* W3Mo (R-3m): EAM (force field) cell volume per atom 15.9 Å3/atom
* gold diantimonide (#205), (001) surface, 13.3 Å thick film: GGA-PBEsol mean nearest-neighbour (NN) spacing 2.730 Å, height difference between the highest and lowest nuclei in the film 11.55 Å, minimum interatomic distance 2.707 Å
* Ni3PtSi4 (#146), neutral Si-on-Pt antisite defect, 32-site supercell: GGA-PBEsol density of states N(E) averaged over approximately E_F ± 0.4 eV 0.367 states/eV per atom
* cubic boron monoarsenide (#216), (110) surface, 5.1 Å thick film: r2SCAN meta-GGA surface energy per unit area 1.64 J/m2